Computed values

[r2SCAN] orthorhombic MgSiN2 (space group Pna21): hydrostatic piezoelectric charge coefficient = 0.6 pC/N, lowest eigenvalue of the piezoelectric strain tensor d_3jk (field along polar axis 3) = -4.0 pC/N, highest piezoelectric charge constant in shear = 8.1 pC/N, highest piezoelectric coupling k² for thickness-shear vibration = 8.9 %, figure of merit for sensing in a substrate-clamped film = 14.5 GV/m
[r2SCAN] NaBaMgGaS4 (space group I-4, tetragonal): hydrostatic piezoelectric charge coefficient = 0.0 pC/N, highest piezoelectric charge constant in shear = 53.4 pC/N, highest piezoelectric coupling k² for thickness-shear vibration = 13.8 %
[r2SCAN] Mg2TaN3 (space group Cmc21, orthorhombic): hydrostatic piezoelectric charge coefficient = 6.1 pC/N, lowest eigenvalue of the piezoelectric strain tensor d_3jk (field along polar axis 3) = -11.3 pC/N, highest piezoelectric charge constant in shear = 28.4 pC/N, highest piezoelectric coupling k² for thickness-shear vibration = 22.1 %, figure of merit for sensing in a substrate-clamped film = 15.9 GV/m
[r2SCAN] LiVO3 (space group R3c, rhombohedral): hydrostatic piezoelectric charge coefficient = 8.9 pC/N, lowest eigenvalue of the piezoelectric strain tensor d_3jk (field along polar axis 3) = 0.2 pC/N, highest piezoelectric charge constant in shear = 190.1 pC/N, highest piezoelectric coupling k² for thickness-shear vibration = 71.9 %
[r²SCAN+rVV10] BaZnSiS4 (space group Ama2, orthorhombic): hydrostatic piezoelectric charge coefficient = 2.8 pC/N, lowest eigenvalue of the piezoelectric strain tensor d_3jk (field along polar axis 3) = -0.8 pC/N, highest piezoelectric charge constant in shear = 3.8 pC/N, highest piezoelectric coupling k² for thickness-shear vibration = 0.5 %
[r2SCAN] ScAlN2 (space group Pna21): hydrostatic piezoelectric charge coefficient = 13.8 pC/N, lowest eigenvalue of the piezoelectric strain tensor d_3jk (field along polar axis 3) = -19.1 pC/N, highest piezoelectric charge constant in shear = 50.7 pC/N, highest piezoelectric coupling k² for thickness-shear vibration = 40.0 %
[r2SCAN] BiGaO3 (space group R3c, rhombohedral): hydrostatic piezoelectric charge coefficient = 27.6 pC/N, lowest eigenvalue of the piezoelectric strain tensor d_3jk (field along polar axis 3) = 5.5 pC/N, highest piezoelectric charge constant in shear = 373.3 pC/N, highest piezoelectric coupling k² for thickness-shear vibration = 74.4 %
[r2SCAN] CdZn3S4 (space group P-43m): hydrostatic piezoelectric charge coefficient = 0.0 pC/N, highest piezoelectric charge constant in shear = 4.6 pC/N, highest piezoelectric coupling k² for thickness-shear vibration = 1.1 %, figure of merit for sensing in a substrate-clamped film = 2.4 GV/m
[r2SCAN] HBO2 (space group P1, triclinic): hydrostatic piezoelectric charge coefficient = 13.3 pC/N, highest piezoelectric charge constant in shear = 21.6 pC/N, highest piezoelectric coupling k² for thickness-shear vibration = 16.0 %, figure of merit for sensing in a substrate-clamped film = 23.1 GV/m
[r2SCAN] CsTaO3 (space group P4mm): hydrostatic piezoelectric charge coefficient = 3.2 pC/N, lowest eigenvalue of the piezoelectric strain tensor d_3jk (field along polar axis 3) = -1.6 pC/N, highest piezoelectric charge constant in shear = 16.7 pC/N, highest piezoelectric coupling k² for thickness-shear vibration = 4.4 %
[r2SCAN] Tl5TiF9 (space group Pmc21): hydrostatic piezoelectric charge coefficient = 2.4 pC/N, lowest eigenvalue of the piezoelectric strain tensor d_3jk (field along polar axis 3) = -11.8 pC/N, highest piezoelectric charge constant in shear = 24.2 pC/N, highest piezoelectric coupling k² for thickness-shear vibration = 0.8 %
[r2SCAN] 8H-SiC (space group P63mc): hydrostatic piezoelectric charge coefficient = 0.0 pC/N, lowest eigenvalue of the piezoelectric strain tensor d_3jk (field along polar axis 3) = 0.0 pC/N, highest piezoelectric charge constant in shear = 0.2 pC/N, highest piezoelectric coupling k² for thickness-shear vibration = 0.0 %